SiHF3 adsorbed on the Mo(110) surface was studied in rev-vdW-DF2 (remark: some starts fell apart, so it may be short-lived), where its longest fluorine-silicon bond length in the adsorbate equals 1.60 Å and its Si–H bond distance in the adsorbate equals 1.47 Å.